Compound	Symmetry	Method	Result
triclinic C6H10N3O6PZn	P-1	r²SCAN+rVV10	computed smallest direct band-gap energy Eg,dir 5.05 eV
tetragonal CrLiF4	I41md	r²SCAN+U	E_hull 0.0 meV per atom; crystal density 3.58 g/cm³
tetragonal ThCs2I5Cl	I4mm	r²SCAN+rVV10	cell volume per atom 45 Å3/atom
monoclinic RhSbO4	P21/c	r2SCAN	⟨q_Bader⟩(Rh) 1.49 e; ⟨q_Bader⟩(Sb) 3.07 e; ⟨q_Bader⟩(O) -1.14 e